Computed values

| Formula | Case | Functional | Remark | Change in apparent activation energy relative to the clean surface, both measured from the gas phase [eV] |
|---|---|---|---|---|
| reaction Ru(tmm)(CO)3* → Ru(tmm)(CO)2* + CO* on Ru(0001) precovered with 10.1 O per nm² | 1.59 nm² cell, tmm: trimethylenemethane | rev-vdW-DF2 | this method missed its lab check on clean surfaces' barriers; the clean surface's value is doubtful | 1.94 |
| Rh(CH2CHCH2)3* + O* → Rh(CH2CHCH2)2(CH2CHCH)* + OH* on Rh(111) (5.1 O/nm² precoverage) | lateral cell area: 1.57 nm² | optB88-vdW//rev-vdW-DF2 | the same calculation in rev-vdW-DF2 missed its lab check on clean surfaces' barriers; the clean surface's cell may differ in width | 0.35 |